Within r2SCAN+rVV10, the reaction O-H* + Co(iPr-amd)2 → O-Co(iPr-amd)* + HiPr-amd (Co(iPr-amd)2 = bis(N,N'-diisopropylacetamidinato)cobalt) at a full inhibitor layer of (dimethylamino)trimethylsilane (bound by SiMe3(NMe2) + H* → SiC3H9* + C2H7N; 2.8 per nm²) on a-SiO<sub>2</sub> with an OH site density of 4.1 sites/nm² (1.45 nm² cell) (remark: not checked against measurements; a higher saddle may lie on the way; from a constrained structure, not a true saddle; one patch of a glass that a learned potential made; the slab has a lower form; the true top may be higher) is found to have a TS energy relative to separated reactants of 1.68 eV, an energy barrier with respect to the adsorbed state of 2.48 eV and a ΔE‡ shift of the TS level by the inhibitor (inhibited − uninhibited, best site on each) of 2.68 eV.
The reaction Hf(NMe2)4 → C8H23HfN4* + H* (by C-H scission, on the surface's metal atoms; Hf(NMe2)4 = tetrakis(dimethylamido)hafnium) at a full inhibitor layer of aniline (bound by aniline → C6H6N* + ½ H2; 4.0 per nm²), less one molecule per cell, on ruthenium (0001) surface with an ordered (2×2) oxygen adlayer in hcp hollows at 1/4 monolayer coverage (1.76 nm² cell) was studied in optB88-vdW//r2SCAN+rVV10 (remark: not checked against measurements), where its TS energy relative to separated reactants equals -0.27 eV, its energy barrier with respect to the adsorbed state equals 1.05 eV, its ΔE‡ shift of the TS level by the inhibitor (inhibited − uninhibited, best site on each) equals 1.79 eV and its reaction energy before product desorption, relative to the separated reactants equals -0.39 eV.
The reaction HfCl4 → HfCl3* + Cl* at a full inhibitor layer of diethyl disulfide (bound by Et2S2 → 2 C2H5S*; 2.7 per nm²), less one molecule per cell, on bare copper(111) (1.48 nm² cell) was studied in rev-vdW-DF2//r2SCAN+rVV10 (remark: not checked against measurements; the inhibitors move aside, over an unknown barrier; the reference layer relaxed to a lower form), where its TS energy relative to separated reactants equals -1.10 eV, its energy barrier with respect to the adsorbed state equals 0.43 eV, its ΔE‡ shift of the TS level by the inhibitor (inhibited − uninhibited, best site on each) equals -0.46 eV and its reaction energy before product desorption, relative to the separated reactants equals -1.47 eV.
Within rev-vdW-DF2//r2SCAN+rVV10, the reaction O-H* + HfCl4 → O-HfCl3* + HCl at a full inhibitor layer of butanoic acid (bound by nPrCOOH + OH* → C4H7O2* + H2O; 5.0 per nm²) on a-HfO<sub>2</sub> with an OH site density of 6.7 sites/nm² (1.19 nm² cell) (remark: not checked against measurements; a lower path may exist; from a constrained structure, not a true saddle; one patch of a glass that a learned potential made) is found to have a TS energy relative to separated reactants of 2.98 eV, an energy barrier with respect to the adsorbed state of 3.39 eV and a ΔE‡ shift of the TS level by the inhibitor (inhibited − uninhibited, best site on each) of 4.29 eV.
The reaction O-H* + InCp → O-In* + CpH (InCp = (cyclopentadienyl)indium) at a full inhibitor layer of (dimethylamino)trimethylsilane (bound by SiMe3(NMe2) + H* → SiC3H9* + C2H7N; 2.7 per nm²) on a-Al<sub>2</sub>O<sub>3</sub> with an OH site density of 7.2 sites/nm² (1.11 nm² cell) was studied in ωB97M-V//r2SCAN+rVV10 (remark: not checked against measurements; one patch of a glass that a learned potential made; the slab has a lower form), where its TS energy relative to separated reactants equals 0.31 eV, its energy barrier with respect to the adsorbed state equals 1.04 eV, its ΔE‡ shift of the TS level by the inhibitor (inhibited − uninhibited, best site on each) equals 0.25 eV, its reaction energy before product desorption, relative to the separated reactants equals -0.90 eV and its overall reaction energy, separated reactants to separated products equals -0.37 eV.
Within r2SCAN+rVV10, the reaction GaCl3 → GaCl2* + Cl* at a full inhibitor layer of butanethiol (bound by BuSH → C4H9S* + ½ H2; 5.6 per nm²) on TiN (100), bare (1.78 nm² cell) (remark: not checked against measurements; from a constrained structure, not a true saddle; the inhibitors move aside, over an unknown barrier; the reference layer relaxed to a lower form; the top may be a constrained point on the way into the layer) is found to have a TS energy relative to separated reactants of 1.02 eV and a ΔE‡ shift of the TS level by the inhibitor (inhibited − uninhibited, best site on each) of 4.07 eV.
The reaction Hf(MeCp)2Me2 → C14H19Hf* + H* (by C-H scission; Hf(MeCp)2Me2 = dimethylbis(methylcyclopentadienyl)hafnium) at a full inhibitor layer of butanethiol (bound by BuSH → C4H9S* + ½ H2; 6.1 per nm²) on bare W(110) (1.48 nm² cell) was studied in optB88-vdW//r2SCAN+rVV10 (remark: not checked against measurements; from a constrained structure, not a true saddle; the inhibitors move aside, over an unknown barrier), where its TS energy relative to separated reactants equals 6.66 eV, its energy barrier with respect to the adsorbed state equals 7.35 eV and its ΔE‡ shift of the TS level by the inhibitor (inhibited − uninhibited, best site on each) equals 8.32 eV.
The reaction O-H* + HfCl4 → O-HfCl3* + HCl at a full inhibitor layer of (dimethylamino)trimethylsilane (bound by SiMe3(NMe2) + H* → SiC3H9* + C2H7N; 2.8 per nm²), less one molecule per cell, on model of the native oxide film on cobalt, wurtzite CoO(0001) with bridging OH at a surface density of 5.7 nm⁻² (1.40 nm² cell) was studied in HSE06-D3(BJ)//r2SCAN+rVV10 (remark: not checked against measurements; from a constrained structure, not a true saddle; the products lie above the transition state), where its TS energy relative to separated reactants equals -2.63 eV and its ΔE‡ shift of the TS level by the inhibitor (inhibited − uninhibited, best site on each) equals 0.07 eV.
The reaction Hf(NMe2)4 → C8H23HfN4* + H* (by C-H scission; Hf(NMe2)4 = tetrakis(dimethylamido)hafnium) at a full inhibitor layer of (dimethylamino)trimethylsilane (bound by SiMe3(NMe2) → SiC5H14N* + H*; 2.7 per nm²), less one molecule per cell, on clean (111) face of CoSi<sub>2</sub> exposing a Si-Co-Si triple layer (1.10 nm² cell) was studied in optB88-vdW//r2SCAN+rVV10 (remark: not checked against measurements), where its TS energy relative to separated reactants equals 0.24 eV, its energy barrier with respect to the adsorbed state equals 1.76 eV, its ΔE‡ shift of the TS level by the inhibitor (inhibited − uninhibited, best site on each) equals 2.02 eV and its reaction energy before product desorption, relative to the separated reactants equals -0.52 eV.
The reaction Hf(NMe2)4 → C8H23HfN4* + H* (by C-H scission; Hf(NMe2)4 = tetrakis(dimethylamido)hafnium) at a full inhibitor layer of butanethiol (bound by BuSH → C4H9S* + ½ H2; 6.5 per nm²) on NiAl (110), bare (0.92 nm² cell) was studied in rev-vdW-DF2//r2SCAN+rVV10 (remark: not checked against measurements; a surface atom is drawn up, over an unknown barrier; from a constrained structure, not a true saddle; the inhibitors move aside, over an unknown barrier), where its TS energy relative to separated reactants equals 6.36 eV and its ΔE‡ shift of the TS level by the inhibitor (inhibited − uninhibited, best site on each) equals 7.48 eV.
The reaction MoF6 → MoF4* + F* + F* at a full inhibitor layer of butylphosphonic acid (bound by BuPO3H2 → PC4H10O3* + ½ H2; 5.9 per nm²), less one molecule per cell, on bare Mo(110) (1.54 nm² cell) was studied in r2SCAN+rVV10 (remark: not checked against measurements; its electronic state is in doubt; other bonds change too; the reference layer relaxed to a lower form; the top may be a constrained point on the way into the layer), where its TS energy relative to separated reactants equals 0.46 eV.